Calculated properties

Task: estimate the HSE06-D3(BJ)//r²SCAN+rVV10 result for the reaction OH* + CF3COOH → O2CCF3* + H2O (surface group's replacement) on low-cristobalite SiO₂(101) with 4.9 single silanol groups per square nanometre (1.63 nm² slab cell) (remark: not checked against measurements; a higher saddle may lie on the way; the saddle covers only a later part of the step).
Answer: activation barrier from the adsorbed state 1.09 eV, saddle-point energy relative to the separated reactants 0.23 eV and reverse activation energy from the adsorbed products 0.66 eV

Task: estimate the r²SCAN+rVV10 result for the reaction MoO2Cl* + H2 → MoHOCl(OH)* on NH₂/NH₃-terminated AlN(0001) (75%/25% of top-layer Al sites) after N-H* + MoO₂Cl₂ → N-MoO₂Cl* + HCl (lateral cell area: 1.00 nm²) (remark: not checked against measurements; the polar slab has an unscreened field; the precursor's own reaction is doubtful; the reference surface relaxed to a lower form).
Answer: Ea from the adsorbed state 1.61 eV, ETS − E(separated reactants) 1.52 eV and adsorbed-product state energy with respect to the isolated reactants 0.74 eV

Q: What does HSE06-D3(BJ)//r²SCAN+rVV10 give for the reaction CH3Cl(g) → CH3* + Cl* (dissociative adsorption; CH3 goes to the C atom and Cl to the Si atom) at an atom of a step's edge and a top atom bonded to it (bare Si and bare C) on otherwise hydrogen-covered (0001̄) face of 4H-SiC with bilayer steps (2.62 nm² slab cell) (remark: r2SCAN+rVV10 missed its lab check on barriers)?
A: The activation barrier from the adsorbed state is 1.07 eV, the saddle-point energy relative to the separated reactants is 0.40 eV, the activation energy of the reverse reaction is 4.60 eV and the ΔE‡_overall, largest rise from any state to a subsequent one is 1.07 eV.

Q: What does ωB97M-V//r²SCAN+rVV10 give for the reaction O-H* + O-Hf(NEtMe)3* → (O)2Hf(NEtMe)2* + HNEtMe (later ligand exchange; following O-H* + Hf(NEtMe)4 → O-Hf(NEtMe)3* + HNEtMe; the grafted Hf is bonded to two O of the surface) on hydroxylated monoclinic HfO₂(1̄11) surface with terminal and bridging OH densities of 2.3 and 2.3 nm⁻², respectively (1.31 nm² slab cell) (remark: r2SCAN+rVV10 missed its lab check on barriers; a higher saddle may lie on the way)?
A: The reaction barrier is 1.28 eV, the reverse activation energy from the adsorbed products is 0.55 eV and the energetic span δE, max(Ej − Ei) with state j after state i, desorption included is 1.75 eV.